We ran r2SCAN+SOC on Al5Ga3Rh8 (No. 1) (P1 order with 50% unlike pairs) (remark: doubtful: it includes the strain energy of another functional's geometry) and found that its relative energy vs. the P1 ordering with 58% heteroatomic pairs is -0.729 meV/atom.